rubidium lithium manganese telluride (RbLiMnTe2) (I-4m2) by r²SCAN+rVV10 => absolute local spin moment on Mn including SOC 4.30 Bohr magnetons
titanium vanadium boride (TiVB4) (Immm) by r²SCAN => nearest-neighbour B–B distance 1.73 angstrom, nearest-neighbour Ti–B distance 2.33 angstrom, nearest-neighbour V–B distance 2.33 angstrom
Y2MgCu4Ga3 intermetallic (P-4m2) by r²SCAN (remark: metallic, and in good metals electrons carry most of the heat) => B/G 3.27, longitudinal sound velocity 4.51 km/s, v_t 2.10 km/s, average acoustic velocity 2.37 km/s, θ_Debye 272 K, minimum lattice contribution to the thermal conductivity 0.72 W/(m K)
Ca4AuSn3 intermetallic (P4/mmm) by r²SCAN => interband part of Im ε(ω) at a photon energy of 3 eV 8.3, interband part of Im ε(ω) at a photon energy of 5 eV 6.1
C17H14N2O3 (P-1) by r²SCAN+rVV10 => conduction-band effective mass 4.10 m_0
cesium potassium plutonium oxide (Cs4KPu3O12) (I4/m) by r²SCAN+U => nearest-neighbour Pu–O distance 1.82 angstrom, nearest-neighbour K–O distance 2.61 angstrom, nearest-neighbour Cs–O distance 3.15 angstrom
Fe5RhAl6 intermetallic (Cmmm) by r²SCAN => Fe 3d electron count per atom (filled states) 6.9, mean energy of the filled iron 3d states measured from the Fermi level -2.32 eV, Rh 4d electron count per atom (filled states) 8.5, mean energy of the filled rhodium 4d states measured from the Fermi level -3.38 eV, Al 3p electron count per atom (filled states) 2.3, mean energy of the filled aluminum 3p states measured from the Fermi level -4.19 eV
potassium silver fluoride (K3Ag2F7) (Ccce) by r²SCAN => bare plasma frequency ω_pl 2.43 eV, rms Fermi velocity ⟨v_F²⟩^(1/2) 4.20 ×10⁵ m/s, figure of merit ρ_0λ 35.9 ×10⁻¹⁶ Ω m², minimum plasma energy ħω_p 0.10 eV, ω_p,max 2.99 eV, electrical resistivity times electron mean free path (ρ·λ) for transport along the best axis 23.8 ×10⁻¹⁶ Ω m²
C12H11N3OS (P-1) by r²SCAN+rVV10 => conduction-band effective mass 5.80 m_0
Li2AgPS4 (Pmn21) by r²SCAN => hole eff. mass (c direction) 1.6 m_0, hole effective mass along the b axis 3.7 m_0, hole effective mass along the a axis 4.6 m_0
Mg4IrPdIn2 intermetallic (P-6m2) by r²SCAN => real part of the dielectric function at 633 nm -8.0, absorptive part ε_2 of the complex permittivity for 633 nm light 16
bismuth copper telluride (BiCuTe2) (Pnma) by r²SCAN+rVV10 => electron effective mass along [100] 0.23 m_0, electron mass parallel to the c-axis 0.43 m_0, effective electron mass in the b direction 0.47 m_0